Relaxed structures from a DFT study of interstitial H near the interface of HfO2 on GaAs(110)

They can include metastable forms and reference structures, such as a clean host or a free molecule. Learned potentials proposed many of the starting structures, and made any amorphous part.

A periodic cell (As48Ga48H5Hf39O78, charge -1), relaxed in r2SCAN:
218
Lattice="11.3358 0 0 0 12.0234 0 -0.0142 0.5917 27.5038" pbc="T T T"
Ga 8.152 2.338 0.119
Ga 8.684 10.304 0.22
As 1.313 0.059 0.291
As 6.854 4.494 0.277
Ga 8.339 6.471 0.419
Ga 2.799 2.05 0.463
As 1.21 3.982 0.457
Ga 2.758 10.111 0.576
As 1.385 8.067 0.725
Ga 2.539 5.926 0.903
H 6.801 7.615 1.604
Ga 5.848 0.141 2.181
As 9.745 2.159 2.193
Ga 11.273 0.165 2.32
As 4.287 2.08 2.415
Ga 11.141 4.132 2.424
Ga 5.624 4.159 2.416
As 9.784 6.239 2.429
As 4.394 10.137 2.376
As 9.823 10.185 2.425
As 4.201 6.107 2.622
Ga 5.673 8.043 2.611
Ga 11.217 8.201 2.627
Ga 8.473 2.137 4.311
As 1.377 0.153 4.364
As 7.047 0.151 4.351
Ga 2.83 2.142 4.395
As 1.331 4.133 4.392
As 7.06 4.143 4.415
Ga 2.865 10.192 4.361
Ga 8.432 6.178 4.476
As 1.404 8.194 4.527
Ga 8.449 10.188 4.462
Ga 2.74 6.136 4.554
As 7.043 8.182 4.604
As 9.889 2.146 6.345
Ga -0.003 0.157 6.424
Ga 5.634 0.162 6.356
As 4.206 2.159 6.439
Ga 11.305 4.145 6.413
Ga 5.638 4.156 6.427
As 9.902 6.163 6.445
As 4.199 10.196 6.433
As 4.223 6.165 6.513
Ga 5.614 8.195 6.547
Ga 11.314 8.181 6.516
As 9.904 10.181 6.459
Ga 8.476 2.161 8.354
As 1.419 4.172 8.392
As 7.052 4.163 8.44
Ga 8.475 6.173 8.447
As 7.064 12.172 8.357
Ga 2.814 2.154 8.463
Ga 2.829 6.174 8.52
As 1.41 8.17 8.507
As 7.06 8.191 8.516
Ga 2.794 10.203 8.451
Ga 8.505 10.18 8.481
As 1.372 12.194 8.481
As 9.939 2.194 10.337
Ga 5.643 12.18 10.345
Ga 0.031 4.187 10.379
Ga 5.607 4.168 10.445
As 9.9 6.165 10.448
As 4.211 2.148 10.48
As 4.236 6.198 10.536
Ga 0.023 8.138 10.529
Ga 5.622 8.228 10.494
As 4.169 10.208 10.474
As 9.963 10.155 10.5
Ga 11.328 12.203 10.541
As 7.254 12.18 12.206
Ga 8.471 2.274 12.26
As 1.494 4.166 12.346
As 7.005 4.191 12.447
Ga 8.366 6.21 12.367
As 7.005 8.227 12.489
Ga 8.553 10.12 12.503
Ga 2.719 10.212 12.505
Ga 2.89 2.129 12.588
As 1.434 8.114 12.57
As 1.34 12.232 12.643
Ga 2.948 6.139 12.656
Ga 5.671 12.108 13.948
As 9.987 2.331 14.213
Ga 11.303 4.488 14.173
As 9.656 6.24 14.416
Ga 11.168 8.191 14.428
As 4.144 10.239 14.42
Ga 5.679 4.171 14.547
Ga 5.619 8.245 14.535
As 4.331 2.069 14.571
Ga 11.11 12.23 14.646
As 9.781 10.19 14.685
As 4.262 6.186 14.76
H 8.933 2.387 15.296
O 1.138 5.038 15.456
O 6.508 11.703 15.598
H 6.561 8.465 15.759
O 7.018 4.145 15.968
O 0.407 8.016 16.317
O 0.087 0.732 16.519
Hf 4.376 11.944 16.626
Hf 8.33 5.64 16.756
Hf 1.583 6.256 16.834
O 8.665 7.908 17.231
O 9.074 3.839 17.307
Hf 10.249 9.081 17.34
Hf 7.239 11.627 17.398
O 3.092 1.21 17.473
O 5.866 1.217 17.473
O 6.535 6.319 17.456
O 2.76 10.771 17.495
Hf 6.939 2.887 17.637
O 3.263 7.501 17.647
O 8.538 1.332 17.717
Hf 10.399 2.353 17.672
O 2.908 4.933 17.724
O 5.393 10.527 17.755
O 8.992 10.678 17.83
O 5.11 3.807 17.878
O 0.258 5.551 18.072
Hf 4.654 5.96 18.061
Hf 1.306 12.2 18.066
O 1.089 2.481 18.209
Hf 3.226 3.033 18.395
Hf 3.74 9.308 18.494
O 0.105 10.427 18.654
O 8.734 5.967 18.762
Hf 7.434 7.586 18.969
O 10.823 0.94 19.146
O 10.648 7.958 19.053
O 5.301 7.778 19.273
O 7.252 11.796 19.508
Hf 9.323 11.72 19.628
O 7.184 3.25 19.673
O 10.421 3.46 19.676
Hf 10.568 5.961 19.662
O 2.191 9.095 19.855
O 7.731 9.29 19.914
O 1.956 0.688 19.985
O 4.379 2.167 20.035
O 4.946 5.263 20.013
O 2.275 3.752 20.059
O 4.275 10.346 20.233
Hf 0.733 2.416 20.449
Hf 0.202 9.172 20.366
Hf 6.324 10.483 20.72
O 7.273 6.82 20.854
O 8.926 1.266 21.004
Hf 8.797 3.408 20.959
Hf 5.552 3.477 20.982
O 0.722 6.417 21.025
O 10.155 10.606 21.079
Hf 3.51 0.629 21.252
O 9.45 5.292 21.253
Hf 5.293 6.811 21.339
O 3.324 7.09 21.488
Hf 2.285 5.169 21.563
O 5.442 12.121 21.636
O 10.102 8.048 21.681
Hf 3.17 9.196 21.758
O 5.367 8.845 21.954
O 0.136 1.302 22.089
O 0.867 3.722 22.091
O 7.232 4.356 22.141
O 4.137 4.318 22.246
O 1.179 8.941 22.207
O 7.564 10.863 22.406
O 2.878 1.948 22.528
O 3.021 11.109 22.525
Hf 8.225 6.273 22.615
O 5.917 2.34 22.731
Hf 9.26 9.579 22.758
Hf 9.644 0.908 22.915
O 9.317 3.014 22.893
Hf 0.278 7.272 23.06
O 5.93 6.551 23.258
O 7.82 8.247 23.311
O 1.774 5.842 23.381
Hf 6.214 12.311 23.454
O 10.037 6.104 23.648
Hf 0.922 2.44 23.741
O 10.077 11.158 23.802
O 3.517 8.954 23.887
Hf 4.199 3.027 23.957
Hf 5.916 8.712 23.999
O 7.888 1.169 24.085
Hf 7.6 3.219 24.052
O 10.404 8.646 24.17
O 5.47 10.632 24.281
O 4.508 0.936 24.458
O 7.819 5.367 24.521
O 10.719 1.463 24.631
Hf 3.322 11.267 24.562
O 1.764 12.539 24.593
O 3.969 5.045 24.744
O 2.406 3.212 24.84
O 0.161 4.237 24.905
O 5.891 3.591 25.018
O 1.113 7.351 25.136
Hf 5.734 5.702 25.218
Hf 2.011 5.226 25.319
O 1.252 9.981 25.28
Hf 9.817 5.135 25.408
Hf 0.086 11.67 25.358
O 5.097 7.65 25.488
Hf 2.937 8.393 25.721
O 8.794 3.404 25.82
Hf 10.988 8.591 26.06
O 3.596 10.237 26.377
O 9.927 6.837 26.528
O 3.096 6.553 26.579
As 7.503 9.042 26.614
O 10.279 10.453 26.601
H 3.834 2.733 26.808
H 6.192 9.239 27.313
As 7.015 0.752 27.471

A periodic cell (As48Ga48H5Hf39O78, charge +1), relaxed in r2SCAN:
218
Lattice="11.3358 0 0 0 12.0234 0 -0.0142 0.5917 27.5038" pbc="T T T"
Ga 8.335 2.119 0.089
As 1.258 0.106 0.311
Ga 2.836 2.054 0.441
As 1.327 4.039 0.429
Ga 8.707 10.349 0.488
Ga 2.664 10.149 0.579
As 7.143 4.244 0.681
Ga 8.581 6.245 0.656
As 1.296 8.076 0.719
As 7.316 8.309 0.66
Ga 2.629 6.026 0.79
Ga 5.86 0.165 2.224
As 9.842 2.157 2.223
Ga 0.043 0.203 2.421
As 4.282 2.078 2.446
As 4.314 10.226 2.38
Ga 0.001 4.075 2.466
As 4.318 6.191 2.508
Ga 5.698 8.222 2.538
Ga 5.597 4.131 2.632
As 9.98 6.131 2.601
As 9.965 10.236 2.564
Ga 11.28 8.2 2.715
Ga 8.524 2.132 4.34
As 7.086 0.154 4.37
As 1.47 4.137 4.427
Ga 2.882 10.227 4.425
As 1.432 0.188 4.453
Ga 2.91 2.135 4.482
As 7.104 4.132 4.529
Ga 2.858 6.173 4.509
Ga 8.481 6.155 4.54
As 7.11 8.188 4.518
Ga 8.509 10.21 4.524
As 1.48 8.2 4.574
Ga 5.694 0.165 6.398
As 9.94 2.171 6.363
Ga 0.034 4.167 6.419
As 4.262 10.2 6.449
Ga 0.023 0.174 6.481
As 4.276 2.156 6.501
Ga 5.678 4.16 6.526
As 4.281 6.176 6.507
As 9.947 6.173 6.49
Ga 5.676 8.196 6.503
As 9.95 10.188 6.506
Ga 0.025 8.186 6.552
Ga 8.519 2.176 8.38
As 1.464 4.183 8.4
As 7.122 12.179 8.383
Ga 2.844 2.158 8.497
As 7.1 4.175 8.5
Ga 2.868 6.188 8.523
Ga 8.513 6.185 8.486
As 1.453 8.181 8.53
As 7.098 8.197 8.493
Ga 2.84 10.209 8.467
Ga 8.546 10.181 8.52
As 1.413 12.197 8.509
As 9.981 2.202 10.352
Ga 0.065 4.2 10.383
Ga 5.678 12.192 10.357
As 4.243 2.154 10.502
Ga 5.628 4.177 10.477
As 4.264 6.208 10.547
As 9.937 6.175 10.471
Ga 0.056 8.145 10.548
Ga 5.648 8.235 10.476
As 4.207 10.219 10.484
As 9.998 10.16 10.524
Ga 0.022 12.206 10.56
As 7.278 12.191 12.22
Ga 8.498 2.282 12.267
As 1.525 4.173 12.343
Ga 8.385 6.221 12.372
As 7.036 4.197 12.458
As 7.027 8.236 12.474
Ga 8.566 10.129 12.507
Ga 2.744 10.214 12.508
Ga 2.907 2.134 12.596
As 1.461 8.122 12.581
As 1.37 12.233 12.649
Ga 2.967 6.148 12.676
Ga 5.666 12.113 13.937
As 10.019 2.344 14.217
Ga 11.322 4.504 14.154
As 9.676 6.253 14.414
Ga 11.177 8.211 14.416
As 4.155 10.238 14.427
Ga 5.693 4.169 14.531
Ga 5.656 8.265 14.529
As 4.339 2.076 14.578
Ga 11.128 12.234 14.627
As 9.791 10.206 14.685
As 4.313 6.196 14.774
H 8.964 2.391 15.303
O 1.17 5.078 15.415
O 6.487 11.702 15.598
H 6.6 8.502 15.749
O 7.025 4.147 15.958
O 0.411 8.043 16.314
O 0.082 0.736 16.516
Hf 4.373 11.963 16.619
Hf 8.333 5.632 16.723
Hf 1.562 6.281 16.814
O 8.67 7.933 17.198
O 9.07 3.847 17.309
Hf 10.251 9.102 17.317
O 6.538 6.334 17.428
Hf 7.24 11.645 17.379
O 3.086 1.217 17.483
O 5.858 1.226 17.469
O 2.727 10.781 17.471
Hf 10.391 2.354 17.632
Hf 6.927 2.895 17.62
O 3.235 7.522 17.627
O 8.532 1.341 17.683
O 2.885 4.944 17.7
O 5.092 3.812 17.849
O 5.377 10.548 17.794
O 8.983 10.687 17.819
O 0.232 5.549 18.03
Hf 4.633 5.969 17.968
Hf 1.297 12.221 18.059
O 1.081 2.492 18.202
Hf 3.207 3.054 18.38
Hf 3.695 9.335 18.467
O 8.725 5.988 18.73
O 0.071 10.448 18.677
Hf 7.444 7.616 18.896
O 10.628 7.963 19.044
O 10.808 0.966 19.134
O 5.282 7.809 19.215
O 7.258 11.844 19.49
Hf 10.552 5.952 19.624
Hf 9.328 11.724 19.601
O 7.157 3.256 19.66
O 10.416 3.489 19.675
O 2.15 9.091 19.861
O 7.681 9.317 19.879
O 1.922 0.7 19.994
O 4.338 2.174 20.049
O 2.244 3.78 20.047
O 4.893 5.265 19.969
O 4.178 10.424 20.215
Hf 0.715 2.437 20.434
Hf 0.159 9.176 20.36
Hf 6.265 10.531 20.62
O 7.259 6.851 20.799
Hf 8.776 3.411 20.928
O 8.93 1.28 20.987
Hf 5.522 3.493 20.962
O 0.67 6.42 21.03
O 10.125 10.619 21.085
Hf 3.487 0.609 21.236
O 9.415 5.303 21.218
Hf 5.256 6.877 21.166
Hf 2.268 5.192 21.549
O 3.291 7.1 21.459
O 5.425 12.146 21.614
O 10.025 8.049 21.681
Hf 3.108 9.199 21.741
O 5.285 8.887 21.863
O 0.153 1.307 22.095
O 0.896 3.717 22.116
O 7.215 4.369 22.118
O 4.086 4.27 22.238
O 1.127 8.952 22.234
O 7.519 10.875 22.345
Hf 8.196 6.29 22.541
O 2.887 1.874 22.6
O 3.061 11.085 22.586
O 5.938 2.347 22.725
Hf 9.187 9.601 22.731
Hf 9.66 0.923 22.877
O 9.309 3.023 22.871
Hf 0.195 7.27 23.048
O 5.843 6.542 23.113
O 7.731 8.284 23.318
O 1.755 5.909 23.369
Hf 6.26 12.3 23.405
O 9.993 6.071 23.609
Hf 0.939 2.436 23.747
O 10.024 11.164 23.803
Hf 5.804 8.719 23.882
O 3.542 8.834 23.936
Hf 4.201 3.05 23.958
Hf 7.573 3.206 24
O 7.903 1.166 24.068
O 10.242 8.618 24.179
O 5.537 10.641 24.326
O 4.594 0.987 24.506
O 7.806 5.357 24.469
O 10.706 1.472 24.63
Hf 3.41 11.42 24.571
O 3.961 5.083 24.713
O 1.711 12.464 24.678
O 2.414 3.229 24.856
O 0.168 4.239 24.895
O 5.899 3.61 25.018
Hf 5.772 5.755 24.981
O 0.88 7.291 25.164
Hf 2.011 5.275 25.277
O 0.959 9.889 25.328
Hf 9.805 5.109 25.363
Hf 11.298 11.69 25.4
O 5.709 7.642 25.525
Hf 2.557 8.553 25.658
O 8.785 3.406 25.814
Hf 10.741 8.593 26.072
O 3.419 10.324 26.312
O 3.116 6.78 26.413
O 9.732 6.793 26.569
O 10.012 10.438 26.605
H 3.897 2.638 26.809
H 6.421 8.818 26.956
H 6.039 5.113 27.134
As 7.03 0.654 27.496

A periodic cell (As48Ga48H5Hf39O78, net moment 1 μB), relaxed in r2SCAN:
218
Lattice="11.3358 0 0 0 12.0234 0 -0.0142 0.5917 27.5038" pbc="T T T"
As 7.178 0.262 0.021
Ga 8.497 2.4 0.127
As 1.25 0.137 0.313
As 6.895 4.398 0.252
Ga 2.841 2.079 0.437
As 1.331 4.079 0.441
Ga 8.766 10.498 0.537
Ga 8.474 6.204 0.584
Ga 2.664 10.18 0.578
As 1.299 8.103 0.708
As 7.378 8.447 0.738
Ga 2.654 6.056 0.791
Ga 5.915 0.253 2.191
As 4.316 2.15 2.415
As 9.878 2.185 2.35
Ga 5.681 4.199 2.403
As 4.33 10.309 2.371
Ga 0.082 0.268 2.465
Ga 11.322 4.119 2.486
As 4.348 6.246 2.506
As 9.931 6.174 2.536
Ga 5.692 8.3 2.557
As 10.022 10.291 2.6
Ga 11.269 8.214 2.701
As 7.103 0.206 4.374
Ga 8.563 2.179 4.405
As 1.492 4.2 4.423
As 7.102 4.166 4.423
Ga 2.902 10.269 4.419
As 1.485 0.241 4.473
Ga 2.947 2.203 4.455
Ga 2.888 6.223 4.502
Ga 8.483 6.18 4.506
As 7.127 8.231 4.524
Ga 8.522 10.259 4.525
As 1.491 8.237 4.556
Ga 5.707 0.197 6.388
As 9.958 2.213 6.425
Ga 0.054 4.207 6.414
Ga 5.708 4.197 6.45
Ga 0.045 0.218 6.481
As 4.298 2.197 6.487
As 4.306 6.211 6.503
As 9.954 6.206 6.466
Ga 0.035 8.219 6.532
Ga 5.699 8.23 6.506
As 4.279 10.226 6.45
As 9.969 10.229 6.507
As 7.132 0.183 8.385
Ga 8.534 2.204 8.413
As 1.479 4.212 8.401
As 1.433 0.2 8.513
Ga 2.864 2.188 8.481
As 7.109 4.202 8.461
Ga 2.888 6.214 8.512
Ga 8.529 6.206 8.467
As 1.462 8.203 8.519
As 7.12 8.224 8.497
Ga 2.853 10.229 8.46
Ga 8.562 10.212 8.516
As 9.991 2.219 10.384
Ga 0.077 4.215 10.38
Ga 5.644 4.196 10.446
Ga 5.688 12.206 10.355
As 4.256 2.172 10.494
As 4.277 6.226 10.541
As 9.945 6.188 10.463
Ga 0.064 8.158 10.535
Ga 5.665 8.249 10.473
As 4.217 10.23 10.482
As 10.01 10.177 10.524
Ga 0.037 12.223 10.558
As 7.282 12.197 12.229
Ga 8.501 2.29 12.288
As 1.535 4.182 12.341
As 7.039 4.208 12.443
Ga 8.397 6.226 12.369
As 7.037 8.242 12.476
Ga 8.577 10.135 12.506
Ga 2.745 10.212 12.498
Ga 2.92 2.143 12.59
As 1.461 8.121 12.576
As 1.383 12.239 12.647
Ga 2.981 6.156 12.667
Ga 5.659 12.109 13.937
As 10.034 2.34 14.231
Ga -0.003 4.503 14.153
As 9.676 6.241 14.421
Ga 11.177 8.201 14.416
As 4.15 10.23 14.42
Ga 5.694 4.174 14.517
Ga 5.659 8.259 14.528
As 4.341 2.077 14.58
Ga 11.136 12.218 14.618
As 9.794 10.193 14.684
As 4.31 6.195 14.77
H 8.996 2.385 15.334
O 1.182 5.064 15.418
O 6.47 11.673 15.598
H 6.596 8.498 15.754
O 7.025 4.14 15.942
O 0.397 8.03 16.321
O 0.081 0.71 16.507
Hf 4.362 11.927 16.622
Hf 8.325 5.626 16.742
Hf 1.55 6.268 16.823
O 8.653 7.871 17.225
O 9.051 3.827 17.314
Hf 10.219 9.055 17.332
O 6.52 6.303 17.428
Hf 7.232 11.62 17.376
O 3.07 1.191 17.463
O 5.844 1.197 17.465
O 2.717 10.75 17.483
Hf 10.382 2.335 17.609
Hf 6.907 2.873 17.589
O 3.218 7.503 17.62
O 8.524 1.314 17.655
O 2.866 4.938 17.723
O 5.073 3.786 17.824
O 5.364 10.521 17.805
O 8.971 10.655 17.79
O 0.195 5.542 18.017
Hf 4.622 5.958 17.995
Hf 1.29 12.196 18.051
O 1.074 2.481 18.185
Hf 3.19 3.033 18.364
Hf 3.686 9.293 18.481
O 0.026 10.435 18.703
O 8.688 5.94 18.774
Hf 7.388 7.554 18.953
O 10.808 0.955 19.11
O 10.617 7.938 19.06
O 5.254 7.753 19.241
O 7.265 11.795 19.479
O 7.134 3.211 19.626
Hf 10.537 5.931 19.633
Hf 9.346 11.686 19.575
O 10.419 3.486 19.657
O 2.125 9.069 19.861
O 7.69 9.275 19.856
O 1.916 0.675 19.979
O 4.314 2.137 20.013
O 4.931 5.229 19.953
O 2.243 3.757 20.051
O 4.174 10.354 20.227
Hf 0.709 2.42 20.423
Hf 0.144 9.15 20.384
Hf 6.263 10.477 20.597
O 8.933 1.252 20.923
Hf 5.511 3.444 20.924
Hf 8.766 3.404 20.874
O 7.214 6.842 20.868
O 0.652 6.402 21.036
O 10.11 10.612 21.103
Hf 3.472 0.589 21.231
O 9.412 5.289 21.237
Hf 5.227 6.729 21.311
O 3.266 7.071 21.431
Hf 2.226 5.173 21.557
O 5.41 12.101 21.569
O 10.015 8.032 21.701
Hf 3.102 9.156 21.74
O 5.285 8.812 21.867
O 0.169 1.28 22.07
O 0.856 3.709 22.104
O 7.192 4.36 22.074
O 4.116 4.339 22.216
O 1.125 8.919 22.241
O 7.474 10.801 22.328
O 2.881 1.895 22.555
Hf 8.206 6.262 22.587
O 3.05 11.061 22.579
O 5.878 2.314 22.658
Hf 9.176 9.582 22.746
Hf 9.664 0.885 22.815
O 9.31 2.976 22.774
Hf 0.171 7.244 23.089
O 5.768 6.567 23.276
O 1.757 5.892 23.389
O 7.731 8.259 23.356
Hf 6.224 12.271 23.367
Hf 0.905 2.437 23.745
O 9.986 6.049 23.66
Hf 5.803 8.695 23.838
O 9.996 11.149 23.8
Hf 4.189 3.046 23.92
Hf 7.596 3.178 23.923
O 3.55 8.79 23.942
O 7.886 1.124 23.953
O 10.247 8.618 24.186
O 5.519 10.607 24.306
O 7.761 5.336 24.445
O 4.569 0.967 24.468
O 10.677 1.453 24.583
Hf 3.369 11.416 24.567
O 1.694 12.485 24.663
O 2.402 3.217 24.818
O 3.983 5.021 24.792
O 0.167 4.217 24.91
O 5.907 3.521 24.971
Hf 5.817 5.567 25.213
O 0.867 7.291 25.18
Hf 2.014 5.251 25.302
O 0.956 9.917 25.298
Hf 9.779 5.025 25.437
Hf 11.274 11.69 25.398
O 8.791 3.316 25.562
O 5.783 7.643 25.635
Hf 2.517 8.558 25.652
Hf 10.708 8.589 26.096
O 3.423 10.32 26.303
O 3.144 6.807 26.399
O 9.668 6.858 26.538
H 5.911 8.024 26.518
O 10.016 10.459 26.617
H 3.877 2.658 26.781
H 6.447 9.385 27.086

A periodic cell (As48Ga48H5Hf39O78, net moment 1 μB), relaxed in r2SCAN:
218
Lattice="11.3358 0 0 0 12.0234 0 -0.0142 0.5917 27.5038" pbc="T T T"
Ga 8.249 2.245 0.097
As 1.248 0.106 0.306
As 6.951 4.328 0.276
Ga 2.822 2.053 0.438
As 1.251 4.006 0.416
Ga 8.705 10.381 0.481
Ga 8.508 6.157 0.632
Ga 2.662 10.155 0.571
H 5.136 6.296 0.7
As 1.248 8.109 0.713
As 7.368 8.332 0.655
Ga 2.489 6.023 0.781
Ga 5.847 0.199 2.195
As 9.813 2.159 2.213
As 4.476 6.232 2.152
Ga 0.028 0.227 2.417
As 4.287 2.119 2.422
Ga 5.705 4.124 2.401
As 4.301 10.265 2.379
Ga 11.289 4.074 2.482
Ga 5.748 8.319 2.528
As 9.948 6.14 2.571
As 9.957 10.259 2.566
Ga 11.241 8.207 2.717
Ga 8.508 2.155 4.318
As 1.434 0.214 4.441
As 7.066 0.174 4.357
As 1.466 4.157 4.409
As 7.07 4.151 4.436
Ga 2.862 10.241 4.418
Ga 2.914 2.164 4.457
Ga 2.883 6.188 4.473
Ga 8.469 6.156 4.511
As 7.109 8.206 4.531
Ga 8.497 10.237 4.518
As 1.472 8.206 4.555
As 9.922 2.186 6.35
Ga 5.683 0.178 6.384
Ga 0.028 4.179 6.402
As 4.25 10.212 6.441
Ga 0.017 0.196 6.464
As 4.271 2.174 6.485
Ga 5.678 4.176 6.465
As 4.282 6.19 6.499
As 9.936 6.184 6.47
Ga 0.016 8.199 6.532
Ga 5.669 8.211 6.505
As 9.944 10.208 6.499
Ga 8.512 2.186 8.367
As 1.457 4.194 8.389
As 7.111 12.19 8.375
As 1.407 0.187 8.498
Ga 2.842 2.171 8.482
As 7.091 4.185 8.462
Ga 2.868 6.197 8.513
Ga 8.511 6.192 8.469
As 1.445 8.187 8.517
As 7.098 8.209 8.49
Ga 2.831 10.217 8.456
Ga 8.543 10.196 8.512
As 9.974 2.208 10.343
Ga 0.062 4.204 10.375
Ga 5.672 12.196 10.35
As 4.238 2.161 10.492
Ga 5.629 4.184 10.452
As 4.261 6.213 10.541
As 9.931 6.178 10.462
Ga 0.052 8.148 10.538
Ga 5.647 8.239 10.471
As 4.199 10.222 10.476
As 9.995 10.166 10.519
Ga 0.02 12.214 10.551
As 7.274 12.191 12.215
Ga 8.493 2.283 12.26
As 1.52 4.176 12.34
As 7.029 4.198 12.446
Ga 8.384 6.219 12.368
As 7.024 8.236 12.471
Ga 8.567 10.129 12.506
Ga 2.736 10.214 12.501
Ga 2.906 2.138 12.591
As 1.455 8.119 12.576
As 1.365 12.237 12.645
Ga 2.97 6.148 12.669
Ga 5.667 12.111 13.938
As 10.013 2.338 14.212
Ga 11.319 4.497 14.157
As 9.669 6.243 14.416
Ga 11.175 8.199 14.42
As 4.153 10.235 14.417
Ga 5.691 4.167 14.531
Ga 5.648 8.255 14.525
As 4.337 2.072 14.575
Ga 11.123 12.228 14.63
As 9.79 10.196 14.685
As 4.3 6.189 14.769
H 8.961 2.392 15.299
O 1.161 5.056 15.43
O 6.488 11.692 15.595
H 6.595 8.488 15.744
O 7.023 4.135 15.956
O 0.402 8.024 16.317
O 0.079 0.728 16.515
Hf 4.366 11.941 16.619
Hf 8.326 5.627 16.739
Hf 1.559 6.262 16.829
O 8.659 7.902 17.216
O 9.062 3.831 17.311
Hf 10.238 9.074 17.33
O 6.526 6.311 17.432
Hf 7.231 11.624 17.382
O 3.08 1.202 17.472
O 5.853 1.208 17.468
O 2.73 10.763 17.48
Hf 10.389 2.344 17.642
Hf 6.922 2.879 17.619
O 3.23 7.503 17.632
O 8.53 1.321 17.692
O 2.883 4.931 17.717
O 5.089 3.795 17.848
O 5.372 10.523 17.776
O 8.975 10.666 17.813
O 0.222 5.541 18.044
Hf 4.632 5.957 18.01
Hf 1.294 12.202 18.06
O 1.08 2.481 18.202
Hf 3.209 3.033 18.383
Hf 3.702 9.307 18.477
O 8.711 5.963 18.749
O 0.064 10.435 18.674
Hf 7.416 7.582 18.933
O 10.81 0.951 19.132
O 10.632 7.95 19.052
O 5.275 7.773 19.233
O 7.246 11.803 19.49
Hf 10.543 5.943 19.644
Hf 9.323 11.709 19.597
O 7.152 3.234 19.657
O 10.418 3.478 19.675
O 2.149 9.081 19.861
O 7.695 9.286 19.89
O 1.929 0.683 19.986
O 4.342 2.149 20.041
O 4.913 5.239 19.981
O 2.255 3.757 20.054
O 4.2 10.377 20.219
Hf 0.718 2.422 20.435
Hf 0.16 9.168 20.371
Hf 6.275 10.489 20.646
O 7.244 6.829 20.83
Hf 8.775 3.404 20.926
O 8.927 1.262 20.967
Hf 5.526 3.46 20.968
O 0.667 6.392 21.042
O 10.127 10.616 21.084
Hf 3.488 0.596 21.243
O 9.405 5.295 21.232
Hf 5.255 6.799 21.27
O 3.283 7.074 21.445
Hf 2.264 5.172 21.557
O 5.42 12.111 21.616
O 10.04 8.046 21.678
Hf 3.12 9.169 21.74
O 5.286 8.83 21.881
O 0.163 1.286 22.082
O 0.887 3.706 22.112
O 7.215 4.342 22.119
O 4.106 4.29 22.249
O 1.135 8.926 22.233
O 7.528 10.861 22.339
O 2.891 1.875 22.584
Hf 8.173 6.265 22.584
O 3.052 11.064 22.573
O 5.926 2.319 22.708
Hf 9.186 9.582 22.732
O 9.321 2.993 22.847
Hf 9.664 0.896 22.856
Hf 0.192 7.254 23.061
O 5.867 6.503 23.19
O 7.734 8.271 23.338
O 1.781 5.902 23.381
Hf 6.255 12.275 23.408
O 9.988 6.056 23.62
Hf 0.94 2.424 23.743
O 10.029 11.145 23.793
Hf 5.796 8.648 23.919
O 3.527 8.813 23.938
O 7.91 1.137 24.044
Hf 4.224 3.048 23.965
Hf 7.6 3.183 24.006
O 10.239 8.607 24.176
O 5.531 10.603 24.304
O 4.586 0.962 24.495
O 7.812 5.325 24.487
O 10.708 1.452 24.608
Hf 3.409 11.391 24.561
O 1.718 12.452 24.67
O 2.423 3.218 24.836
O 4.008 5.046 24.805
O 0.178 4.222 24.878
O 5.922 3.529 25.018
Hf 5.824 5.68 25.215
O 0.857 7.284 25.161
Hf 2.025 5.254 25.281
O 0.953 9.879 25.317
Hf 9.816 5.087 25.381
Hf 11.298 11.677 25.391
O 5.677 7.621 25.572
Hf 2.534 8.542 25.655
O 8.832 3.356 25.763
Hf 10.712 8.583 26.079
O 3.41 10.311 26.312
O 3.053 6.767 26.421
O 9.733 6.792 26.567
O 10.011 10.449 26.595
H 3.871 2.652 26.796
H 6.423 8.892 26.985
As 7.041 0.701 27.495
